compound & symmetry & functional & result \\
\hline
Hf2N2S & P63/mmc & r2SCAN & root-mean-square displacement of Hf along one axis at 0 K 0.027 Å; root-mean-square displacement of N along one axis at 0 K 0.049 Å; root-mean-square displacement of S along one axis at 0 K 0.046 Å \\
rorisite (CaClF) & - & r2SCAN & root-mean-square displacement of Ca along one axis at 0 K 0.051 Å; root-mean-square displacement of Cl along one axis at 0 K 0.057 Å; root-mean-square displacement of F along one axis at 0 K 0.060 Å \\
BaCaSi & P4/nmm, #129 & r2SCAN & root-mean-square displacement of Ba along one axis at 0 K 0.048 Å; root-mean-square displacement of Ca along one axis at 0 K 0.054 Å; root-mean-square displacement of Si along one axis at 0 K 0.060 Å \\
PbTaF7 & P21/m & r2SCAN & root-mean-square displacement of Pb along one axis at 0 K 0.038 Å; root-mean-square displacement of Ta along one axis at 0 K 0.031 Å; root-mean-square displacement of F along one axis at 0 K 0.068 Å \\
gamma-Na$_{2}$BeF$_{4}$ & Pnma, #62 & r2SCAN & root-mean-square displacement of Na along one axis at 0 K 0.066 Å; root-mean-square displacement of Be along one axis at 0 K 0.063 Å; root-mean-square displacement of F along one axis at 0 K 0.066 Å \\
CaSeO$_{4}$·2H$_{2}$O & C2/c, #15 & r2SCAN+rVV10 & root-mean-square displacement of Ca along one axis at 0 K 0.051 Å; root-mean-square displacement of H along one axis at 0 K 0.146 Å; root-mean-square displacement of Se along one axis at 0 K 0.039 Å; root-mean-square displacement of O along one axis at 0 K 0.071 Å \\
SrMnSbO$_{6}$ & P312, #149 & r2SCAN+U & root-mean-square displacement of Sr along one axis at 0 K 0.044 Å; root-mean-square displacement of Mn along one axis at 0 K 0.041 Å; root-mean-square displacement of Sb along one axis at 0 K 0.035 Å; root-mean-square displacement of O along one axis at 0 K 0.059 Å \\
InGaN$_{2}$ & I$\bar{4}$2d, #122 & r2SCAN & root-mean-square displacement of In along one axis at 0 K 0.034 Å; root-mean-square displacement of Ga along one axis at 0 K 0.036 Å; root-mean-square displacement of N along one axis at 0 K 0.050 Å \\
SnNb$_{2}$O$_{6}$ & R3m, #160 & r2SCAN & root-mean-square displacement of Sn along one axis at 0 K 0.044 Å; root-mean-square displacement of Nb along one axis at 0 K 0.034 Å; root-mean-square displacement of O along one axis at 0 K 0.060 Å \\
CaAl$_{2}$S$_{4}$ & Cccm, #66 & r2SCAN & root-mean-square displacement of Ca along one axis at 0 K 0.059 Å; root-mean-square displacement of Al along one axis at 0 K 0.052 Å; root-mean-square displacement of S along one axis at 0 K 0.053 Å \\
Y$_{2}$O$_{2}$(O$_{2}$) & C2/m, #12 & r2SCAN & root-mean-square displacement of Y along one axis at 0 K 0.034 Å; root-mean-square displacement of O along one axis at 0 K 0.055 Å \\
SrCaPb & Pnma, #62 & r2SCAN & root-mean-square displacement of Sr along one axis at 0 K 0.050 Å; root-mean-square displacement of Ca along one axis at 0 K 0.056 Å; root-mean-square displacement of Pb along one axis at 0 K 0.038 Å \\
Rb2PtCl6 & Fm-3m & r2SCAN+rVV10 & root-mean-square displacement of Rb along one axis at 0 K 0.056 Å; root-mean-square displacement of Pt along one axis at 0 K 0.034 Å; root-mean-square displacement of Cl along one axis at 0 K 0.061 Å \\
Mg$_{3}$Ta$_{6}$O$_{11}$ & P$\bar{3}$m1, #164 & r2SCAN & root-mean-square displacement of Mg along one axis at 0 K 0.048 Å; root-mean-square displacement of Ta along one axis at 0 K 0.025 Å; root-mean-square displacement of O along one axis at 0 K 0.051 Å \\
BaMn(PO$_{4}$)$_{2}$ & P$\bar{3}$, #147 & r2SCAN+U & root-mean-square displacement of Ba along one axis at 0 K 0.039 Å; root-mean-square displacement of Mn along one axis at 0 K 0.035 Å; root-mean-square displacement of P along one axis at 0 K 0.039 Å; root-mean-square displacement of O along one axis at 0 K 0.057 Å \\
Ca$_{2}$AlGeP & P2$_{1}$/m, #11 & r2SCAN & root-mean-square displacement of Ca along one axis at 0 K 0.056 Å; root-mean-square displacement of Al along one axis at 0 K 0.054 Å; root-mean-square displacement of Ge along one axis at 0 K 0.044 Å; root-mean-square displacement of P along one axis at 0 K 0.056 Å \\